First-principles data

1. H_i near the a-Al₂O₃/a-InGa₃Zn₂O₈ interface, 2.4 Å into the amorphous Al2O3 from interface 2, bonded to 1 O at charge +1, bonded to 2 Al at charge -1, Fermi level at the VBM of amorphous InGa3Zn2O8, against H2 molecules: HISS (remark: one site in one model; not checked against measurements) E^f (q = +1) -4.18 eV, E^f (q = 0) 2.41 eV, E^f (q = -1) 5.28 eV
2. borophosphosilicate glass (BPSG) with 3 B and 2 P atoms per 14 Si atoms (Si₂₈B₆P₄O₇₅ cell), reaction Si-O + H2 → Si-H + H-O of one molecule with one Si-O bond, at one 1.62 Å bond picked as typical, with the attacked Si bonded to 4 O, and the leaving O to 2 Si at an angle of 136° to the bond, at the transition state: r²SCAN+rVV10 (remark: the glass is a bond-switching model) imaginary frequency (rest of the glass fixed) 1061 cm-1, distance between the attacked Si and the leaving O 1.91 angstrom, distance of the molecule's attacking hydrogen atom from the attacked silicon atom 1.63 angstrom, internuclear distance r between the attacking and transferred H atoms of the molecule 1.06 angstrom, d(O_leaving–H_transferred) 1.19 angstrom
3. Si(100)(2×1) with two H atoms per dimer (one on each Si), etch step (*Si)2(*SiH)SiH + HCl(g) → (*Si)2SiHCl + *SiH2 (HCl breaking the Si-Si dimer bond; biaxially strained by +2%), 1.23 nm² cell: transition-state theory on RPBE//r²SCAN+rVV10 (remark: r2SCAN+rVV10 missed its lab check on barriers) log10(r/s⁻¹) for barrier crossing per vacant site from the gas at 1 Torr and 25 °C -23.6, log10(r/s⁻¹) for barrier crossing per vacant site from the gas at 1 Torr and 250 °C -12.1, log10(r/s⁻¹) for barrier crossing per vacant site from the gas at 1 Torr and 600 °C -5.8
4. amorphous Si3N4 with 4.3 NH2 and 4.3 NH per nm², surface N atom (bonded to 2 H and 2 Si; donating an H bond to O; 1.0 Å below the adsorbate-free surface's top heavy atom) beside reacted hexafluoroacetylacetone (enol) (split into C5HF6O2 (with no bond to the surface) and H (on N)), coverage 0.86 per nm²: r²SCAN ΔSCF on r²SCAN+rVV10 geometries (remark: its lab check passed, but had no case like this; one small patch, and a learned potential made the glass; the surface is metastable, as it has a lower form; other products may be lower) N 1s XPS binding energy referred to the vacuum level of the surface before adsorption and calibrated to a single measured peak 403.28 eV, N 1s CLS relative to the substrate component 2.26 eV, ΔBE_initial(N 1s) vs. substrate peak 1.68 eV, final-state (screening) contribution to the N 1s binding energy shift from the substrate line 0.58 eV
5. CH₃CCHCCH₂ adsorbed on the Co/Si-terminated CoSi(100) surface: optB88-vdW//rev-vdW-DF2 (remark: the same calculation in rev-vdW-DF2 missed its lab check) reaction energy of formation from gaseous CH₄ and gaseous H₂ 4.57 eV
6. Ge(100)-(2×1) surface made up of H–Ge–Ge–OH dimers with all OH groups on one side of the row, band of the bend of GeH bonded to three Ge (8 modes per cell), 1.3 nm² cell: PBEsol intensity-weighted centroid of the harmonic frequencies 519 cm-1
7. Σ49 (9-14)[11-2] symmetric tilt grain boundary in fcc Rh: PBEsol + Landauer transport (remark: the same calculation in r2SCAN missed its lab check) ASR (area-specific resistance) 0.425 fΩ m², mean probability of electron backscattering at the interface 49.9 %, area-normalised Landauer conductance, G/A 1.173 ×10¹⁵ S/m²
8. HO₂⁻-induced Si–O scission in SiF₃-OSi(OH)₃ (a cluster mimicking SiO₂) in aqueous medium via a pathway that preserves the reagent's O–O bond, 3 further explicit waters, etchant at 1 mol/L, associative path: r²SCAN-D4/SMD//B3LYP-D4 (remark: this method missed its lab check) Gibbs free energy of the reactant complex relative to the separated reactants at 25 °C -23.7 kJ mol⁻¹, activation free energy from the separated reactants to the first transition state (Si–O bond formation) at 25 °C -19.1 kJ mol⁻¹, G_rel of the 1st intermediate (adduct, T = 25 °C, referenced to separated reactants) -27.1 kJ mol⁻¹, ΔG(separated reactants → adduct Int2) at 25 °C -69.2 kJ mol⁻¹, free energy of the Si–O bond-forming transition state TS3 relative to the isolated reactants at 25 °C -43.4 kJ mol⁻¹, ΔG(INT3, adduct) vs. separated reactants at 25 °C -53.4 kJ mol⁻¹